First-principles data

Formula & Symmetry & System & Method & Extinction ratio of the wire-grid polarizer at 210 nm [dB] & Transmittance of the wire-grid polarizer at 210 nm [%] \\
\hline
HoGa & Cmcm & gap: HSE06, wavelength: 210, period: 100, width: 30, height: 150 & Meep, on r2SCAN & 24.1 & 38 \\